At the GGA-PBE level, a neutral gallium antisite on the antimony site (GaSb) (next to 4 B) in trigonal GaBSb2 in P3m1 (32-atom cell) shows a DOS within ~0.4 eV of EF of 0.143 states/eV per atom.